Formula & Theory & Remark & Result \\
\hline
film of P2$_1$/c XeF$_3$ (010) on Amm2 BaTiO$_3$ (100) & r²SCAN+rVV10 & - & work of separation per unit area 0.93 J/m²; minimum distance across the interface d$_{min}$ 1.87 angstrom; interface dipole 0.06 eV \\
I4/mmm Pt2Si(112) on P6/mmm LaZn5(10-10) & r²SCAN+rVV10 & - & work of separation per unit area 3.70 J/m²; minimum distance across the interface d$_{min}$ 2.59 angstrom; work function of Pt$_2$Si minus that of LaZn$_5$ 1.21 eV \\
film of I4/mmm Mn$_2$Au (001) on Pnma BaCl$_2$ (100) & r²SCAN+rVV10 & this method failed a lab check: work of separation & work of separation per unit area 0.58 J/m² \\
NiAl (110)/N-ended tungsten carbide-type TaN (10$\bar{1}$2) stack & r²SCAN+rVV10 & - & interface separation energy 2.05 J/m²; adhesion work (no more than twice the surface energy of the metal) 2.05 J/m²; wetting angle 88 degrees; film–substrate separation 1.35 angstrom \\
Fm-3m TaN(100) on Fd-3m YNi2(100) & r²SCAN+rVV10 & - & work of separation per unit area 2.92 J/m²; minimum distance across the interface d$_{min}$ 1.99 angstrom; work function of TaN minus that of YNi$_2$ -1.16 eV \\
film of Fm$\bar{3}$m ZrC (100) on P4$_2$/mnm IrO$_2$ (100) & r²SCAN+rVV10 & - & work of separation per unit area 2.38 J/m²; minimum distance across the interface d$_{min}$ 1.48 angstrom; work function of ZrC minus that of IrO$_2$ -2.14 eV \\
Pt (001)/baddeleyite-type ZrO$_2$ (001) stack & r²SCAN+rVV10 & this method failed a lab check: a work of adhesion's change between two substrates & interface separation energy 1.50 J/m²; adhesion work (no more than twice the surface energy of the metal) 1.50 J/m²; wetting angle 114 degrees \\
film of P2$_1$/c MoO$_2$ (10$\bar{1}$) on Pnnm CuSe$_2$ (010) & r²SCAN+rVV10 & - & work of separation per unit area 0.89 J/m²; minimum distance across the interface d$_{min}$ 1.98 angstrom; work function of MoO$_2$ minus that of CuSe$_2$ 0.88 eV \\
film of P4/nmm LaSF (001) on F$\bar{4}$3m ZnTe (100) & r²SCAN+rVV10 & - & work of separation per unit area 0.30 J/m²; minimum distance across the interface d$_{min}$ 2.54 angstrom; interface dipole -0.27 eV \\
film of P6/mmm YB$_2$ (11$\bar{2}$0) on R3m BaTiO$_3$ (11$\bar{2}$0) & r²SCAN+rVV10 & this method failed a lab check: work of separation & work of separation per unit area 2.88 J/m² \\
I41/amd Sn(101) on I4/mmm In(101) & r²SCAN+rVV10 & - & work of separation per unit area 1.06 J/m²; minimum distance across the interface d$_{min}$ 2.94 angstrom; work function of Sn minus that of In 0.43 eV \\
Pnma Cr3C(010) on Pnma Ni2Si(101) & r²SCAN+rVV10 & - & work of separation per unit area 5.13 J/m²; minimum distance across the interface d$_{min}$ 2.25 angstrom; work function of Cr$_3$C minus that of Ni$_2$Si -0.78 eV \\